First-principles data

1. amorphous InGaZnO4, O atom (bonded to 2 Ga and 1 Zn at 1.83 to 2.00 Å), defect-free, quenched sample 3: DFT (r2SCAN) (remark: such values missed their lab check; a learned potential made the glass) ¹⁷O quadrupole coupling C_Q (eQV_zz/h) 6.21 MHz, asymmetry parameter η of the electric field gradient tensor 0.36